formula; symmetry; system; theory; specific surface energy [J/m²]
ErFe2B2 (erbium iron boride); I4/mmm, #139; (100) face, 3.6 Å film; DFT (PBEsol); 2.41